DFT results

formula	symmetry	theory	result
scandium molybdenum boride (Sc<sub>2</sub>MoB<sub>6</sub>)	#191	PBEsol	wavenumber of the lowest-lying optical phonon at the Brillouin zone centre (negative if imaginary) 266.2 cm⁻¹; e-ph resistivity at room temperature (I ∥ ab) 11.08 uOhm cm; phonon-limited resistivity along the c axis at room temperature 15.34 uOhm cm; e-ph coupling constant 0.191; electronic mean free path ℓ at room temperature 24.63 nm
indium aluminum phosphide (In<sub>3</sub>Al<sub>4</sub>P<sub>7</sub>)	#160	PET-OMat-S (machine-learned potential)	wavenumber of the lowest-lying optical phonon at the Brillouin zone centre (negative if imaginary) 36.96 cm⁻¹